DFT results

MgCd3Se4 (P-43m), Se vacancy, in the growth that favours it most by r²SCAN+rVV10 with HSE06 band edges → defect formation energy at mid-gap 1.55 eV
α-quartz SiO2 (P3_221, No. 154), pair made of aluminum incorporated on the silicon sublattice and arsenic incorporated on the silicon sublattice by r2SCAN → E(0/+1) - E_VBM 0.01 eV, E(−2/0) - E_VBM 4.58 eV